{"formula": "free-standing (001) slab of polar orthorhombic (Pca21) ZrO2 with 6 cation layers", "case": "polar c axis, 1×2 cell, 2 OH⁻ on the P+ face and 2 H⁺ on the P− face, 2 Sm_Zr + 1 V_O per 53 Å² cell, Sm in the outermost cation layer of the P− face", "xc": "r2SCAN+rVV10", "remark": "this method missed its lab check; the doped film is only metastable with the dopants in the middle; includes a rearrangement of a face with the dopants in the middle", "segregation energy from the film's middle (negative if favorable) [eV per Sm]": -0.444}